Simulation summary

Si substituting for Al at the (112)[1-10] symmetric tilt grain boundary in θ-CuAl2, most stable site, one solute atom per 0.83 nm² / DFT-r2SCAN / minimum Si-Cu distance from the solute: 2.36 Å / minimum Si-Al distance from the solute: 2.55 Å / V_Voronoi of the Si solute: 14.5 Å³
silicon at the Σ5 (210)[001] symmetric tilt grain boundary in fcc copper, most stable solute configuration, Γ = 1/0.86 atoms/nm² / DFT-r2SCAN / minimum Si-Cu distance from the solute: 2.24 Å / net atomic charge of the Si solute (Bader): 0.18 e / V_Voronoi of the Si solute: 11.4 Å³